Computed values

Calculations on C$_2$H$_3$MnN$_9$O (P2$_1$/c) with r2SCAN+rVV10 yield an electrons per atom (filled shells, Mn 3d) of 5.2, a band centre from the valence band top (filled shells, Mn 3d) of -1.78 eV, an electrons per atom (filled shells, C 2p) of 1.8, a band centre from the valence band top (filled shells, C 2p) of -6.51 eV, an electrons per atom (filled shells, O 2p) of 5.1 and a band centre from the valence band top (filled shells, O 2p) of -4.99 eV.

With r2SCAN meta-GGA, we obtain for SrMg2AuSi (I4mm) an electrons per atom (filled shells, Au 5d) of 9.8, a band centre from the Fermi level (filled shells, Au 5d) of -4.95 eV, an electrons per atom (filled shells, Si 3p) of 4.2 and a band centre from the Fermi level (filled shells, Si 3p) of -1.98 eV.

With r2SCAN+U, we obtain for Cl1 Fe2 O4 P1 (C2/c) an electrons per atom (filled shells, Cl 3p) of 5.6 and a band centre from the valence band top (filled shells, Cl 3p) of -3.52 eV.

Calculations on La2Co2Ni (C2/m) with r2SCAN meta-GGA yield an electrons per atom (filled shells, La 5d) of 2.5, a band centre from the Fermi level (filled shells, La 5d) of -2.17 eV, an electrons per atom (filled shells, La 4f) of 0.2, a band centre from the Fermi level (filled shells, La 4f) of -1.58 eV, an electrons per atom (filled shells, Ni 3d) of 8.8 and a band centre from the Fermi level (filled shells, Ni 3d) of -2.08 eV.

Calculations on intermetallic La$_3$AgGa$_2$ (P4/mmm) with r2SCAN meta-GGA yield an electrons per atom (filled shells, La 5d) of 2.2, a band centre from the Fermi level (filled shells, La 5d) of -1.74 eV, an electrons per atom (filled shells, La 4f) of 0.2, a band centre from the Fermi level (filled shells, La 4f) of -1.08 eV, an electrons per atom (filled shells, Ag 4d) of 9.8 and a band centre from the Fermi level (filled shells, Ag 4d) of -4.92 eV.

Calculations on intermetallic V$_2$Pt$_9$Ag (P4/mmm) with r2SCAN meta-GGA yield an electrons per atom (filled shells, V 3d) of 3.7, a band centre from the Fermi level (filled shells, V 3d) of -2.36 eV, an electrons per atom (filled shells, Pt 5d) of 8.9, a band centre from the Fermi level (filled shells, Pt 5d) of -3.64 eV, an electrons per atom (filled shells, Ag 4d) of 9.8 and a band centre from the Fermi level (filled shells, Ag 4d) of -4.42 eV.

With r2SCAN meta-GGA, we obtain for Sm2SiO4Se (Pbcm) an electrons per atom (filled shells, Se 4p) of 4.8 and a band centre from the valence band top (filled shells, Se 4p) of -1.58 eV.

With r2SCAN meta-GGA, we obtain for cesium sodium iron hydride (Cs$_2$NaFeH$_6$) (P$\bar{3}$m1) an electrons per atom (filled shells, Cs 5p) of 6.0, a band centre from the valence band top (filled shells, Cs 5p) of -9.41 eV, an electrons per atom (filled shells, Fe 3d) of 6.8, a band centre from the valence band top (filled shells, Fe 3d) of -1.55 eV, an electrons per atom (filled shells, H 1s) of 1.4 and a band centre from the valence band top (filled shells, H 1s) of -3.11 eV.